CsTlZrTe2Se(100) surface [P21/c, No. 14] / DFT (r2SCAN) / E_vac − E_VBM: 4.36 eV
monoclinic As2Se3 [P21/c, No. 14], carriers: electrons / HSE06 with spin-orbit coupling where it matters, at 300 K / electron density-of-states effective mass (HSE06): 2.87 mₑ